Computed values

Cu [Fm-3m], cleavage on the (110) plane, cut between atomic planes 1.26 Å apart / DFT-r2SCAN / decohesion stress at 1.05 Å opening without atomic relaxation: 18.7 GPa / decohesion stress at 1.4 Å opening without atomic relaxation: 14.0 GPa / decohesion stress at 1.9 Å opening without atomic relaxation: 8.53 GPa / decohesion stress at 2.6 Å opening without atomic relaxation: 3.86 GPa / decohesion stress at 3.6 Å opening without atomic relaxation: 0.97 GPa
Al [Fm-3m], brittle cleavage on a (111) plane containing an interstitial carbon layer, 3.63 C per nm² or 1 per 4 primitive cells of the plane, neutral cell, cut between atomic planes 2.30 Å apart / DFT-r2SCAN / decohesion stress at 2.2 Å opening without atomic relaxation: 3.05 GPa
Si [Fd-3m], cleavage through a sheet of Pb on Si sites in the (111) plane, 1.95 Pb per nm² or 1 per 4 primitive cells of the plane, neutral cell, cut between atomic planes 2.36 Å apart / DFT-r2SCAN / decohesion stress at 0.25 Å opening without atomic relaxation: 15.9 GPa / decohesion stress at 0.45 Å opening without atomic relaxation: 20.1 GPa / decohesion stress at 0.6 Å opening without atomic relaxation: 20.8 GPa / decohesion stress at 0.65 Å opening without atomic relaxation: 20.7 GPa / decohesion stress at 0.9 Å opening without atomic relaxation: 19.2 GPa / decohesion stress at 1.4 Å opening without atomic relaxation: 12.8 GPa
Ru [P63/mmc], cleavage through a sheet of S on Ru sites in the (0001) plane, 3.95 S per nm² or 1 per 4 primitive cells of the plane, neutral cell, cut between atomic planes 2.13 Å apart / DFT-r2SCAN / decohesion stress at 0.25 Å opening without atomic relaxation: 25.1 GPa / decohesion stress at 0.45 Å opening without atomic relaxation: 29.4 GPa / decohesion stress at 0.49 Å opening without atomic relaxation: 29.5 GPa / decohesion stress at 0.65 Å opening without atomic relaxation: 28.6 GPa / decohesion stress at 0.9 Å opening without atomic relaxation: 24.9 GPa / decohesion stress at 1.4 Å opening without atomic relaxation: 15.8 GPa